At the r2SCAN meta-GGA level, a (101) slab of Ta4Pt5Zn in P4/mmm (film thickness 5.6 Å) shows a work function of 4.52 eV.
At the DFT (PBEsol) level, ordered TiV2Mo0.5W0.5Si2 in Cm shows a volume of 13.7 Å³ per atom.
At the r2SCAN meta-GGA level, Ba3Ta2TiO9 in P-3m1 shows a lattice constant a of 5.751 Å and a lattice constant c of 7.049 Å.
At the HSE12s level, TiPt2Al4 in R-3m shows a density of states within about 0.2 eV of the Fermi level of 0.296 states/eV per atom, a spin polarisation near the Fermi level of 27.74 % and a largest spin moment on one atom of 1.201 μB.
According to DFT (PBEsol), a substitutional zinc impurity at the magnesium site (next to 4 Hf and 8 In) in Mg3HfIn4 in C2/m (1 in every 12 substituted) has a lattice constant a of 6.245 Å, a lattice constant b of 6.236 Å, a lattice constant c of 9.309 Å, a mean distance from the doped site to its 12 nearest neighbours of 3.065 Å and a change in volume per atom of -0.993 %.
According to TASK, SrY2F8 in C2/m has an electron effective mass of 2.62 electron masses.
At the vdW-DF2 level, Rh2CoAl3 in P4/mmm shows a magnetic moment of 0.05 μB per atom.
According to HSE06 hybrid DFT, V substituting for Al in C11b Cr2Al in I4/mmm (1 in 9) has a substitution energy of 0.01 eV.
At the r2SCAN meta-GGA level, a substitutional zinc impurity at the gallium site in Ti2Ni4CdGa in P4/mmm (1 in every 4 substituted) shows a lattice constant a of 4.225 Å, a lattice constant c of 5.922 Å, a mean distance from the doped site to its 8 nearest neighbours of 2.565 Å and a change in volume per atom of -0.150 %.
According to GW (G0W0@r²SCAN), the (010) surface of ZnInNO in Pmc21 (11.6 Å film) has a theoretical smallest direct gap of 1.476 eV.
According to r2SCAN meta-GGA, Hf3Co2Ga4 in P-6 has a formation energy of -0.54 eV per atom.
According to DFT (PBEsol), a substitutional palladium impurity at the cobalt site in PuCo2Si2 in Fmmm (1 in every 12 substituted) has a substitution energy of -0.02 eV.
According to HSE06 hybrid DFT, In2SnBr2I2 in C2/m has a theoretical band gap of 2.01 eV.
According to DFT (PBEsol), a substitutional nickel impurity at the cobalt site (site 3 of 3) in Co3Al4 in R3m (16.7% Ni-doped) has a density of states within about 0.4 eV of the Fermi level of 0.735 states/eV per atom, a spin polarisation near the Fermi level of -34.14 %, a net spin moment of the cell of 5.696 μB and a largest spin moment on one atom of 1.394 μB.
At the r2SCAN meta-GGA level, a substitutional cadmium impurity at the magnesium site in Mg2TiSn in P4/mmm (1 in every 16 substituted) shows a lattice constant a of 4.225 Å, a lattice constant c of 4.424 Å, a mean distance from the doped site to its 12 nearest neighbours of 3.036 Å and a change in volume per atom of 0.007 %.
At the AM05 level, the (110) surface of Cs5AuBr4 in I4/mmm (14.4 Å film) (remark: doubtful: it includes the strain energy of another functional's geometry) shows a surface energy of 0.09 J/m².
According to DFT (PBEsol), neutral antimony on the aluminum site in ordered In0.25Ga0.5Al0.25Sb in I-4 (supercell size: 32 atoms, reference: pure elements) has a formation energy of 1.59 eV.
At the SevenNet-l3i5 (machine-learned potential) level, BaGe7P12 in R-3 shows a formation energy of -0.19 eV per atom.
At the PET-OMat-S (machine-learned potential) level, the (100) surface of TiMo8 in I4/mmm (9.4 Å film) shows a surface energy of 3.36 J/m².
According to r²SCAN+SOC, a neutral La interstitial in LaPd3In2 in P63/mmc (36-atom cell, from the pure elements) (remark: doubtful) has a formation energy of 2.08 eV.
At the HSEsol level, a (100) slab of Hf2ZrNbN4 in I-4m2 (film thickness 11.2 Å) shows a theoretical band gap of 0.00 eV.
At the HSEsol level, a substitutional copper impurity at the palladium site (11-fold site) in Ca2Pd6Ga in C2/m (1 in every 24 substituted) shows a density of states within about 0.4 eV of the Fermi level of 0.260 states/eV per atom.
According to HSE06 hybrid DFT, the (001) surface of K2Pd3Te4 in Fmmm (13.5 Å film) has a theoretical smallest direct gap of 1.267 eV.
At the PET-OMat-S+D3(BJ) (machine-learned potential) level, a neutral Br vacancy (site 2 of 2) in Rb4AuBr3 in Cmmm (32-atom cell, from the pure elements) shows a formation energy of 4.09 eV.